PbS, sheet, on the lattice of PbSe | LAK | ionization energy: 5.15 eV